Calculated properties

Hg₂ZnCdTe₄ (P-42m), +3% uniaxial strain along [001], other dimensions held
functional: DFT (PBEsol)
calculated direct gap Eg,dir: 0.168 eV

tungstia (Im-3)
functional: DFT (PBE)
calculated direct gap Eg,dir: 0.608 eV
observed: WO3 (P21/c): smallest direct gap 3.5 eV (direct optical gap, photoelectrochemical)

TiCdSi₂O₇ (C2)
functional: r2SCAN meta-GGA
calculated direct gap Eg,dir: 3.281 eV

orthorhombic calcium dichloride (Pnnm)
functional: GW (G0W0 from PBE)
calculated direct gap Eg,dir: 8.213 eV
observed: band gap 10.5 eV (single crystal, XPS and quantum yield)

rubidium hexafluoroantimonate (R-3), +2.4% biaxial strain in the (10-10) plane, other dimensions held
functional: PBE0@PBE
calculated direct gap Eg,dir: 8.235 eV

Sc2O2Se (I4/mmm)
functional: DFT (PBE)
calculated direct gap Eg,dir: 1.987 eV

beta-Si3N4 (P63/m)
functional: DFT (PBE)
calculated direct gap Eg,dir: 4.530 eV
observed: Si3N4 (c (cubic), Fd-3m): band gap 4.8 eV

Th₂N₂BrCl (P2₁/m), -3% biaxial strain in the (001) plane
functional: PBE0
calculated direct gap Eg,dir: 4.377 eV

Al₂InP₃ (Pmm2), +3% uniaxial strain along [010]
functional: HSE06@PBE
calculated direct gap Eg,dir: 2.058 eV

Mo₃WS₆Se₂ (Pmm2), +2.4% shear strain between [100] and [001]
functional: HSE06@PBE
calculated direct gap Eg,dir: 1.768 eV

HfZr4O10 (I4/m), +1.5% biaxial strain in the (001) plane, other dimensions held
functional: HSE06@PBE
calculated direct gap Eg,dir: 5.470 eV

Li4Cl3Br (R-3m), at 4 GPa
functional: HSE06 hybrid DFT
calculated direct gap Eg,dir: 6.728 eV

Na₂GeS₃ (Cmc2₁)
functional: PBE0@PBE
calculated direct gap Eg,dir: 4.332 eV

Mo2SSe3 (P3m1)
functional: GW (G0W0 from PBE)
calculated direct gap Eg,dir: 1.598 eV

Ga2SeS (R3m)
functional: DFT-LDA
calculated direct gap Eg,dir: 0.899 eV

2H-aluminum monophosphide, -1% uniaxial strain along [1-100]
functional: DFT (PBEsol)
calculated direct gap Eg,dir: 2.334 eV
observed: unstrained AlP (F-43m): smallest direct gap 3.55 eV (300 K)